Calculated properties

crystal	symmetry	case	theory	surface energy [J/m^2]
wurtzite GaN	P63mc	(10-10) surface, 5.5 Å film	SevenNet-l3i5 (machine-learned potential)	1.40